Computed values

Formula	Symmetry	System	Functional	Remark	Result
CH3CHO adsorbed on Pt(111)	-	-	r2SCAN+rVV10//rev-vdW-DF2	the same calculation in rev-vdW-DF2 missed its lab check on binding energies	adsorption free energy in the harmonic approximation at 200 °C and 10 Pa 0.45 eV; adsorption free energy in the harmonic approximation at 300 °C and 10 Pa 0.72 eV; adsorption free energy in the harmonic approximation at 400 °C and 10 Pa 1.00 eV
Si dangling bond (backed by two O and one Si) with Al in place of the Si near the interface of SiO2 on Si(001) (model 2)	-	distance from interface 1 into the amorphous SiO2: 0.9 Å	DFT-r2SCAN	one site in one model; a metastable level in HSE06; the defect moves or rebonds away from this site; the carrier is trapped on other atoms nearby; the same calculation in HSE06 missed its lab check	E(0/-1) − EV, with EV of Si 0.64 eV
a-SiO2 with 4.1 surface OH sites per nm²	-	band of the rock of CH3 bonded to C (mixed with the rock of CH2 bonded to C and O; the highest in wavenumber of 3 such; one mode per cell) at the reacting site after the step O-H* + SiMe3(OEt) → O-SiMe2(OEt)* + CH4, supercell cross-section 1.5 nm²	r2SCAN+rVV10	not checked against measurements; one small patch, and a learned potential made the glass; the product may have lower forms	IR intensity per cell with the field normal to the surface 4.9 km/mol
gas-phase H2S activation by Ru(dmbd)(CO)2 to form the oxidative addition product RuH(dmbd)(SH)(CO)2	-	dmbd: 2,3-dimethylbutadiene	transition-state theory with Eckart tunneling on ωB97M-V//ωB97X-D3(BJ)	this method missed its lab check on rates; overstated, as the saddle lies below the reactants; may be far slower at low pressure	log10 rate constant (cm3 molecule-1 s-1, 100 °C, high-P limit) -9.9; log10 rate constant (cm3 molecule-1 s-1, 200 °C, high-P limit) -10.6; log10 rate constant (cm3 molecule-1 s-1, 300 °C, high-P limit) -11.2; log10 rate constant (cm3 molecule-1 s-1, 400 °C, high-P limit) -11.6
ScAl	Pm-3m	free-standing 1.85 nm thick (111) film, 19 atomic layers, both faces Al-terminated, 300 K, current along [1-21]	DFT-r2SCAN	not checked against measurements	ballistic-limit G/W (chemical potential shift Δμ = -0.2 eV) 6.22 G₀/nm; ballistic-limit G/W (chemical potential shift Δμ = -0.1 eV) 6.16 G₀/nm; ballistic-limit G/W (chemical potential shift Δμ = +0.1 eV) 4.50 G₀/nm; ballistic-limit G/W (chemical potential shift Δμ = +0.2 eV) 5.45 G₀/nm
gaseous CoH(CO)4	-	name: tetracarbonylhydridocobalt	binary-encounter-Bethe (BEB) theory on G0W0 levels//ωB97X-D3(BJ)	not checked against measurements	Maxwellian electron-impact ionization rate coefficient at Te = 2 eV 3e-16 m³/s; Maxwellian electron-impact ionization rate coefficient at Te = 3 eV 2.2e-15 m³/s; Maxwellian electron-impact ionization rate coefficient at Te = 5 eV 1.5e-14 m³/s; Maxwellian electron-impact ionization rate coefficient at Te = 10 eV 8.5e-14 m³/s
the gas-phase reaction Ni(CO)3(CNMe) → Ni(CO)3 + CNMe	-	CNMe: methyl isocyanide	a collision-limit estimate on ωB97M(2)//PBE0-D3(BJ)	not checked against measurements	log10(k∞,max/s⁻¹) at 200 °C -1.8; log10(k∞,max/s⁻¹) at 300 °C 1.6
bare anatase TiO2(101)	-	reaction AlMe3 → AlMe2* + Me* (dissociative adsorption), 1.16 nm² cell	RPBE//r2SCAN+rVV10	r2SCAN+rVV10 missed its lab check on barriers	barrier height ΔE‡ referenced to the adsorbed reactant state 0.41 eV; transition-state energy relative to the separated reactants 0.02 eV; Ea (reverse) 0.40 eV
the reaction Ni(acac)* → Ni* + acac* on Ni/Si-terminated NiSi(010) (axes b < a < c)	-	acac: acetylacetonate	harmonic transition-state theory on r2SCAN+rVV10//rev-vdW-DF2	the same calculation in rev-vdW-DF2 missed its lab check on barriers; the surface itself rearranges; no saddle was found on the path	log10(k1/s⁻¹), forward step, T = 200 °C 6.8; log10(k1/s⁻¹), forward step, T = 300 °C 8.2; log10(k1/s⁻¹), forward step, T = 400 °C 9.1; log10 of the site-normalized backward rate constant in s⁻¹ at unit coverages, 300 °C -5.1
L10 TiAl(101) / 7.2 Cl atoms per nm² / L10 TiAl(101) junction	-	lower layer first, close-packed directions parallel, aligned electrodes	DFT-r2SCAN	this method missed its lab check; an idealized interface; the parted faces rebuild; a lower structure may exist	W_sep at the weakest cut 0.76 J m⁻²
aqueous species Si(OH)3–SiH(SiH3)2	-	bond at the dash intact, prior to any attack	B3LYP-D4/C-PCM	-	Si-Si bond distance (bond to the leaving group) 2.336 angstrom
Ga7AlAs8	F-43m	Pb on the Al site (Pb(Al)), ordered alloy, at the chemical-potential limit that minimizes the defect formation energy, μ_Pb = -0.18 eV and μ_Al = -1.24 eV referenced to the elements	r2SCAN with HSE06 band edges	not checked against measurements	E_f(q = +1, EF = E_VBM) 0.20 eV; E_f(q = 0, EF = E_VBM) 1.52 eV; E_f(q = -1, EF = E_VBM) 3.28 eV; ΔHf (EF = E_VBM + Eg/2) 0.94 eV